[B3LYP-D4/C-PCM] first transition state in the aqueous cleavage of the Si-H bond of Si(NH2)3-H (a cluster model of hydrogen-rich nitride or polysilazane) by water, 3 further explicit waters, in pure water, associative path; at this point: Si-O forms and H transfer: Si–H distance to the leaving group = 1.488 Å, magnitude of the imaginary frequency ν‡ = 98 cm-1, r(Si–O, forming) = 2.458 Å, angle between the forming bond and the leaving-group bond = 174 deg
[B3LYP-D4/C-PCM] first intermediate in the aqueous cleavage of the Si-H bond of SiH(GeH3)F-H (a cluster model of SiGe) by OH⁻, 3 further explicit waters, etchant at 1 mol/L, associative path; at this point: adduct: Si–H distance to the leaving group = 1.486 Å, interatomic distance between Si and O in the new bond = 1.807 Å, angle θ between the newly formed bond and the bond to the leaving group (LG) = 88 deg